With PBEsol, we obtain for YCrO3 (Pnma) (remark: not the ground state) a cell volume per atom of 11 Å³/atom.